First-principles data

1. wurtzite GaN, Ca–H defect pair (Ca_Ga–H_i), charge +1, spin 1/2, about C1 symmetry, nucleus: Ca with 4 N at 2.20 to 2.28 Å, part of the defect, 2.28 Å from the atom with the most spin: DFT-HSE06 (remark: the isotropic part lacks core polarization) ⁴³Ca Fermi contact coupling -19.7 MHz, anisotropic ⁴³Ca hyperfine constant b (A∥ = a + 2b) -5.50 MHz
2. beta-Ga2O3 [C2/m, No. 12], Ca–Cl defect pair (CaGa–ClO), charge +1, spin 1/2, on the O site with 3 Ga at a mean 1.91 Å and the Ga site with 6 O at a mean 2.00 Å, about C1 symmetry, nucleus: Ca with 5 O at 2.11 to 2.36 Å and 1 Cl at 2.55 Å, part of the defect, 2.36 Å from the atom with the most spin: DFT-HSE06 (remark: the isotropic part lacks core polarization) ⁴³Ca Fermi contact coupling 2.37 MHz, anisotropic ⁴³Ca hyperfine constant b (A∥ = a + 2b) -0.21 MHz